Simulation summary

PbTe₂Zn [P3m1], isolated sheet, number of layers: 1 by HSE06+D3 => cleavage energy 0.2 J m-2
B₂O₆SnTi [R3̄] by HSE06 hybrid DFT => theoretical largest gap near EF 3.170 eV, theoretical E_gap (HOMO-LUMO) 3.170 eV
Ni₂P₂Sc [I4/mmm], neutral antisite Sc on the Ni sublattice (Sc_Ni), 25-atom cell, chemical potentials of the pure elements by HSE06 hybrid DFT (remark: doubtful: it includes the strain energy of another functional's geometry) => ΔEf 2.0 eV
Ag₂Ca₂Ge₂La, (112̄0)-oriented film, with a thickness of about 11 Å, orientation given in the ordered crystal's own axes by HSEsol => theoretical energy gap 0.0 eV
As₄Ca₂CuPt₃ [P4̄m2], neutral As vacancy defect (v_As) (site 1 of 3), 30 atoms per supercell by r2SCAN meta-GGA => average outward displacement of the defect's nearest neighbors 0.037 Å, largest displacement of a host atom 0.180 Å
Hf2Nb2CN2 [Imm2] by PET-OMAD-S (machine-learned potential) => Voigt–Reuss–Hill shear modulus 128.3 GPa, Hill-averaged Young's modulus 324.3 GPa, Voigt-Reuss-Hill Poisson ratio ν_VRH 0.264, aggregate compressional wave velocity VP 6.025 km s⁻¹, vt (polycrystal) 3.414 km s⁻¹, Debye temperature from elastic constants 486.2 K
BCo₆Zr₂ [Fm3̄m], Cu on the Co site (Cu_Co), sublattice concentration 1/24 by DFT (PBEsol) => ΔE_sub 0.3 eV
CV₃Zr₃ [Fd3̄m] by WC => D(E) averaged from about 0.4 eV below to about 0.4 eV above EF 1.274 states/eV per atom
Ca₃CuIn₃Si₂ [P31m], neutral interstitial O (Oᵢ), 27-atom cell, chemical potentials of the pure elements by DFT-LDA (remark: doubtful: it includes the strain energy of another functional's geometry) => ΔEf -4.3 eV
CMn₂ScSi₂Y(010) slab [Cm], 9.2 Å thin film by DFT (PBEsol) => net magnetization 0.3 μB per atom
Ca₃Pt₄Si₂ [C2/m] by TM => D(E) averaged from about 0.4 eV below to about 0.4 eV above EF 0.480 states/eV per atom
Al₂S₂Se₂Zn [P4̄2m] by MS1 => theoretical energy gap 2.8 eV
ordered PtS₀.₈SeTe₀.₂ [P3m1], neutral antisite S on the Pt sublattice (S_Pt) (site 4 of 5), 45 atoms per supercell by rVV10 => D(E) averaged from about 0.4 eV below to about 0.4 eV above EF 0.316 states/eV per atom
O₂Pr₂Te [I4/mmm] by DFT (PBEsol) => D(E) averaged from about 0.2 eV below to about 0.2 eV above EF 2.901 states/eV per atom, spin polarization near the Fermi level 100 %, maximum atom-resolved spin moment 1.845 μB
Nb₁₀Sn₇ [P3̄1m], neutral interstitial O (Oᵢ), 34 atoms per supercell by r2SCAN meta-GGA => D(E) averaged from about 0.4 eV below to about 0.4 eV above EF 0.609 states/eV per atom
AgLaPb(112̄0) slab [P6₃mc], 4.9 Å thin film by DFT (PBEsol) => specific surface energy 1.0 J m-2
KCrO2 [C2/m], Pt substituting for Cr, 1 in 8 by LDA+U => maximum atom-resolved spin moment 2.873 μB
Ga₂GeTe [I4̄2d] by DFT (PBEsol) (remark: doubtful: the gap is so narrow that the bands may be inverted) => CBM effective mass 0.02 mₑ
Sc4IrCo2 [R-3m], Zn substituting for Co, 1 in 8 by r2SCAN meta-GGA => ΔE_sub -0.7 eV
Ir₃Rh₅ [P4/mmm] by MACE-MPA-0 (machine-learned potential) => Voigt–Reuss–Hill shear modulus 180.1 GPa, Hill-averaged Young's modulus 460.6 GPa, elastic constant C11 609.6 GPa, elastic constant C12 184.1 GPa, elastic constant C13 252.6 GPa, elastic constant C33 526.7 GPa
CoNiAg14 [Cmmm] by PET-OMat-S (machine-learned potential) => compression modulus 96 GPa
Pt₅W [Cmmm] by WC => D(E) averaged from about 0.2 eV below to about 0.2 eV above EF 0.920 states/eV per atom
YPtPdIn [F-43m], (110) surface, 11.8 Å film by r2SCAN meta-GGA => D(E) averaged from about 0.2 eV below to about 0.2 eV above EF 0.510 states/eV per atom
AlF₅V [Immm] by PBEsol+U => net magnetization 0.4 μB per atom